Calculated properties

cubic Ca1 Ir2 O4 (space group Fd-3m) by r2SCAN => total magnetic moment per atom 0.00 μB per atom
tetragonal F1 Sb1 Sr1 Zn1 (space group P4/nmm) by r2SCAN => total magnetic moment per atom 0.00 μB per atom
orthorhombic Ga1 Ge2 Hf2 Zn1 (space group Immm) by r2SCAN => total magnetic moment per atom 0.00 μB per atom
triclinic Ir1 Mo2 Nb3 Te8 (space group P1) by r²SCAN+rVV10 => total magnetic moment per atom 0.00 μB per atom
tetragonal Mg2 N5 Zr3 (space group I4/mmm) by PBEsol => total magnetic moment per atom 0.00 μB per atom
tetragonal Co1 Ni3 Si8 (space group I4/mmm) by r2SCAN => total magnetic moment per atom 0.00 μB per atom
orthorhombic Se5 Sn2 Sr1 (space group Cmcm) by r²SCAN+rVV10 => total magnetic moment per atom 0.00 μB per atom
hexagonal C4 Hf6 In3 (space group P-6m2) by r2SCAN => total magnetic moment per atom 0.00 μB per atom